DFT results

magnesium rhodium arsenide Mg2Rh3As in #166 by r²SCAN -> unscreened plasma energy of free electrons 3.80 eV, least unscreened plasma energy over polarisations 2.89 eV, lowest plasmon 15.19 eV, plasmonic quality −ε1/ε2 at 633 nm 0.21, sunlight absorbed by an opaque piece 38 %, daylight through a 10 nm film 20 %
manganese hafnium fluoride Mn2HfF8 in #12 by r2SCAN+U -> mean Bader charge (Mn) 1.68 e, mean Bader charge (Hf) 2.93 e, mean Bader charge (F) -0.79 e
intermetallic Ba2RhPtSn4 in #38 by r²SCAN -> states at the Fermi level 0.41 per eV per atom
calcium yttrium sulfide CaY2S3 in #71 by r²SCAN -> unscreened plasma energy of free electrons 5.18 eV, least unscreened plasma energy over polarisations 4.22 eV, lowest plasmon 2.51 eV, width of clear window above plasmon 1.66 eV, plasmonic quality −ε1/ε2 at 633 nm 2.8, sunlight absorbed by an opaque piece 34 %
TlHoF6 in R-3 by r²SCAN -> volume 19.0 Å³/atom
calcium tantalum molybdenum oxide Ca2TaMoO6 in #11 by r2SCAN+U -> mean Bader charge (Ca) 1.60 e, mean Bader charge (Ta) 2.97 e, mean Bader charge (Mo) 1.98 e, mean Bader charge (O) -1.36 e
hafnium titanium nitride Hf2TiN3 in #71 by r²SCAN -> states at the Fermi level per eV per atom of its element (Hf 5d) 0.25, states at the Fermi level per eV per atom of its element (Ti 3d) 0.86, states at the Fermi level per eV per atom of its element (N 2p) 0.078
intermetallic TiRh6Al in #123 by r²SCAN -> electrons per atom (filled shells, Ti 3d) 2.7, band centre from the Fermi level (filled shells, Ti 3d) -2.32 eV, electrons per atom (filled shells, Rh 4d) 8.2, band centre from the Fermi level (filled shells, Rh 4d) -2.77 eV, electrons per atom (filled shells, Al 3p) 2.1, band centre from the Fermi level (filled shells, Al 3p) -3.93 eV
BaLa4Cr4TiO15 in C2/c by r2SCAN+U shifted to the HSE06 gap -> refractive index at 589 nm (at 17° from a) 2.27, refractive index at 589 nm (at 51° from c) 2.30, refractive index at 589 nm (along b) 2.31
intermetallic La2YCoIn in #123 by r²SCAN -> calculated band gap 0.00 eV
calcium gallium germanide Ca2Ga3Ge in #8 by r²SCAN -> states at the Fermi level 0.34 per eV per atom
intermetallic ScTiRh2 in #123 by r²SCAN -> colour CIELAB (L*) 72, colour CIELAB (a*) 4, colour CIELAB (b*) 1, colour CIELAB (C*) 4
Fr2LiTlBr6 in Fm-3m by HSE06 -> calculated least direct gap 1.61 eV, calculated band gap with spin-orbit coupling 1.50 eV, calculated least direct gap with spin-orbit coupling 1.50 eV
neptunium platinum boride NpPt6B2 in #191 by r²SCAN -> electrons per atom (filled shells, Np 6d) 2.2, band centre from the Fermi level (filled shells, Np 6d) -3.65 eV, electrons per atom (filled shells, Np 5f) 4.1, band centre from the Fermi level (filled shells, Np 5f) -0.90 eV, electrons per atom (filled shells, Pt 5d) 8.9, band centre from the Fermi level (filled shells, Pt 5d) -3.87 eV
potassium iron fluoride K2FeF5 in #12 by r2SCAN+U -> mean spins with what they induce (Fe) 5 μB
ordered AuIn0.75Ga0.25 in #13 by r²SCAN -> calculated band gap 0.00 eV